Calculated properties

We ran binary-encounter-Bethe (BEB) theory on G0W0 levels//ωB97X-D3(BJ) on gaseous RuO3F (name: fluorotrioxoruthenium) (remark: not checked against measurements) and found that its total electron impact ionisation cross-section at 100 eV is 9.86 Å², its total electron impact ionisation cross-section at 200 eV is 8.79 Å², its total electron impact ionisation cross-section at 500 eV is 5.68 Å² and its total electron impact ionisation cross-section at 1000 eV is 3.58 Å².